Calculated properties

MgCrF5 (C2/c); MACE-MPA-0 (machine-learned potential); cell volume per atom: 12.8 Å3/atom